Computed values

GGA-PBEsol gives Ti4Pd5Zn (P4/mmm) an average DOS within approximately ±0.4 eV of the Fermi level of 0.982 states/eV per atom.
r2SCAN-L gives a neutral palladium vacancy in UPdCu4 (No. 216) (24 atoms per supercell) a calculated energy gap between occupied and unoccupied states of 0.112 eV.
GGA-PBEsol predicts that a neutral zinc vacancy in MnZnTi2O6 (No. 146) (40 atoms per supercell) has a total spin moment per cell of 18 Bohr magnetons and a highest spin moment of any atom of 3.940 Bohr magnetons.
GGA-PBEsol gives a (100) slab of Hf2Zn2Ga (No. 127) (thickness t = 9.6 Å) an average DOS within approximately ±0.2 eV of the Fermi level of 0.609 states/eV per atom.